First-principles data

NbO2 (P63/mmc) by r²SCAN -> formation energy -2.43 eV per atom [experiment: NbO2 (deformed rutile, I41/a): formation enthalpy -190.4 kcal/mol (298.15 K, third-law analysis of data at 1673-1823 K, H2 reduction equilibrium)]
CoCu2O3 (Pmmn) by r²SCAN+U -> formation energy -0.94 eV per atom
CsRbGeF6 (F-43m) by HSE -> formation energy -2.88 eV per atom
HfAs (Fm-3m) by GGA-PBE -> formation energy -0.90 eV per atom